Simulation summary

We ran r²SCAN on Ru2ZrSn in Fm-3m and found that its ρ is 10.28 g/cc, its energy relative to competing phases is -194 meV atom⁻¹ and its cohesive energy (E_coh) is 6.04 eV/atom.
We ran r2SCAN+rVV10 on HgAl2Si3As4 in C2 and found that its ρ is 4.69 g/cc, its energy relative to competing phases is 101 meV atom⁻¹ and its cohesive energy (E_coh) is 3.68 eV/atom.
In the lab, Nb2C (hexagonal, P63/mmc) shows a cohesive energy of 8.1 eV per atom (atomization energy from thermochemical data at 298 K). In the lab, Nb2C (phase not stated) shows a density of 7.8 g/cm³. We ran r²SCAN on beta-Nb2C and found that its ρ is 7.80 g/cc, its energy relative to competing phases is 21 meV atom⁻¹, its cohesive energy (E_coh) is 7.40 eV/atom and its total DOS at the Fermi energy is 0.37 per eV per atom.
We ran r²SCAN on SrLa3LuSi3O13 in P2_1 and found that its ρ is 5.69 g/cc, its energy relative to competing phases is 10 meV atom⁻¹ and its cohesive energy (E_coh) is 6.83 eV/atom.
When ScRh2In in P4/mmm is calculated with r²SCAN, the ρ is 9.31 g/cc, the energy relative to competing phases is 13 meV atom⁻¹, the cohesive energy (E_coh) is 5.24 eV/atom and the total DOS at the Fermi energy is 0.11 per eV per atom.
When Zr5Cl4 in P-3m1 is calculated with r²SCAN, the ρ is 4.71 g/cc, the energy relative to competing phases is 28 meV atom⁻¹, the cohesive energy (E_coh) is 5.07 eV/atom and the total DOS at the Fermi energy is 0.37 per eV per atom.
We ran r²SCAN on KNa2AlF6 in R3 and found that its ρ is 2.97 g/cc, its energy relative to competing phases is 27 meV atom⁻¹ and its cohesive energy (E_coh) is 4.60 eV/atom.
When LiPt2Sn3 in P6_3/mmc is calculated with r²SCAN, the ρ is 10.93 g/cc, the energy relative to competing phases is 113 meV atom⁻¹, the cohesive energy (E_coh) is 4.26 eV/atom and the total DOS at the Fermi energy is 0.32 per eV per atom.
Experimentally, BiS (phase not stated) has a density of 7.7 g/cm³. We ran PBEsol on BiS in Fm-3m and found that its ρ is 7.96 g/cc, its energy relative to competing phases is 200 meV atom⁻¹ and its total DOS at the Fermi energy is 0.75 per eV per atom.
We ran r2SCAN+U on CuPtO2 in Pmna and found that its ρ is 10.21 g/cc and its energy relative to competing phases is -43 meV atom⁻¹.
We ran r2SCAN+rVV10 on Ca2YS3 in P-3m1 and found that its ρ is 3.34 g/cc, its energy relative to competing phases is 11 meV atom⁻¹, its cohesive energy (E_coh) is 5.42 eV/atom and its total DOS at the Fermi energy is 0.21 per eV per atom.
We ran r2SCAN+rVV10 on NiNb8PTe8 in C2/m and found that its ρ is 7.21 g/cc, its energy relative to competing phases is 339 meV atom⁻¹, its cohesive energy (E_coh) is 4.89 eV/atom and its total DOS at the Fermi energy is 0.53 per eV per atom.
We ran r2SCAN+rVV10 on Nb7In in Im-3m and found that its ρ is 8.71 g/cc, its cohesive energy (E_coh) is 6.27 eV/atom and its total DOS at the Fermi energy is 1.053 per eV per atom.
When CdZnIn4Sn2As8 in P-4 is calculated with rev-vdW-DF2, the ρ is 5.44 g/cc and the energy relative to competing phases is 6 meV atom⁻¹.
When MgZnAl2Sb2Te2 in Pm is calculated with r²SCAN, the ρ is 4.40 g/cc and the cohesive energy (E_coh) is 3.01 eV/atom.
We ran r²SCAN on SrPt2S3 in P4_12_12 and found that its ρ is 6.87 g/cc and its cohesive energy (E_coh) is 4.77 eV/atom.